First-principles data

Within mBJ, ordered Ga<sub>0.125</sub>Al<sub>0.875</sub>N in P3m1, No. 156 is found to have a hole conductivity effective mass (directional harmonic mean) of 0.875 m_0.